At the transition-state theory on optB88-vdW//r2SCAN+rVV10 (no better than guessing on published processes) level, the initial uptake of bis(cyclopentadienyl)ruthenium after the inhibitor bis(dimethylamino)dimethylsilane (100 Pa; a layer with a one-molecule gap in each cell wherever it stays) on bare TiN(100) against amorphous SiO2 terminated by 4.1 OH per nm² (precursor pressure of 10 Pa) (remark: r2SCAN+rVV10 missed its lab check on sticking probabilities; first steps on ideal surfaces, not a film's selectivity; one patch of a glass that a learned potential made; the slab has a lower form; this approach missed its lab check on selectivity; uptake on SiO2 may be too high; uptake on TiN(100) is rough) shows a log10(rate on TiN(100) / rate on SiO2) at 150 °C of 16.1 and a log10(rate on TiN(100) / rate on SiO2) at 250 °C of 13.2.